Simulation summary

[PET-OMAD-S (machine-learned potential)] BaAl2Ga2 (space group #139), 1 + 1 superlattice: energy of formation = -0.34 eV/atom
[GGA-PBE] WSe2, sheet, two layers, parallel, Se over W (remark: doubtful): electron affinity = 3.59 eV
[GGA-PBEsol] HfIn (space group #62): density of states within about 0.4 eV of the Fermi level = 0.630 states/eV per atom
[GGA-PBE] TaNbCN (space group #25), 4 + 4 superlattice: density = 11.07 g/cm³, mean distance to the nearest neighbour = 2.243 Å, lattice constant a = 2.875 Å, lattice constant b = 3.009 Å, lattice constant c = 20.80 Å, mean distance from Nb to its 6 nearest neighbours = 2.256 Å
[PBE+D3(BJ)] TaS2, sheet, two layers, parallel, S over a deeper S: work function = 5.09 eV
[rev-vdW-DF2] CdSiSeTe2, sheet, two layers, turned 180°, Te over Se (remark: doubtful): density of states within about 0.2 eV of the Fermi level = 0.389 states/eV per atom
[r²SCAN] Mg3Sb2As4 (space group #215): density of states within about 0.4 eV of the Fermi level = 0.241 states/eV per atom
[GGA-PBEsol] Pr2TaSbTe2 (space group #115), 1 + 1 superlattice: volume = 26.6 Å³/atom
[GGA-PBE] W2SiGe (space group #25): lattice constant a = 3.177 Å, lattice constant b = 3.562 Å, lattice constant c = 5.519 Å, density = 12.45 g/cm³, mean distance to the nearest neighbour = 2.544 Å, mean distance from W to its 6 nearest neighbours = 2.559 Å
[GGA-PBEsol] BaO2 (space group #63): hole mass (harmonic mean over directions) = 2.132 m_e
[GGA-PBE] MoSe2, sheet, two layers, turned 180°, Se over Se: electron affinity = 3.89 eV
[PBE+D3(BJ)] InGaSeTe, sheet: lattice constant a = 4.046 Å, mean distance to the nearest neighbour = 2.643 Å, height between the outermost atoms = 5.199 Å
[PBE+D3(BJ)] Al3PAs2 (space group #44) (remark: doubtful): mean electron mass = 0.32 m_e
[GGA-PBE] SrCaCo2O4 (space group #123), 1 + 1 superlattice: density of states within about 0.4 eV of the Fermi level = 0.672 states/eV per atom, spin polarisation near the Fermi level = -73.09 %, largest spin moment on one atom = 1.801 μB
[GLLB-SC] HfTiO4 (space group P-4m2) (remark: doubtful): hole mass (harmonic mean over directions) = 1.861 m_e
[GGA-PBEsol] MgZnHgTe3 (space group #44): volume = 31.9 Å³/atom
[PBE+D3(BJ)] InGaS2, sheet, two layers, turned 180°, S over a hollow (remark: doubtful): ionization energy = 5.67 eV
[revPBE+D3(BJ)] SnGePAs (space group Cm): volume = 20.4 Å³/atom
[LDA] CoO2, sheet, two layers, parallel, O over Co: net moment = 0.27 μB/atom
[PBE+D3(BJ)] CdInAlS4, sheet, two layers, turned 180°, S over a deeper S: lattice constant a = 3.835 Å, mean distance to the nearest neighbour = 2.376 Å, height between the outermost atoms = 21.99 Å, spacing of the two layers' centres = 12.49 Å
[GGA-PBEsol] VGeO4 (space group #113), 2 + 2 superlattice: volume = 9.6 Å³/atom
[GGA-PBE] BaSrCa2N2Cl2 (space group #160), 1 + 1 superlattice: density = 3.755 g/cm³, mean distance to the nearest neighbour = 2.664 Å, lattice constant a = 3.822 Å, lattice constant c = 42.36 Å, mean distance from Sr to its 3 nearest neighbours = 2.580 Å
[GGA-PBE] NiAgCu2Al2 (space group #99), 2 + 2 superlattice: density of states within about 0.4 eV of the Fermi level = 0.332 states/eV per atom
[GW (G₀W₀@PBE)] Hf2GeSiO8 (space group #65): calculated band gap = 3.40 eV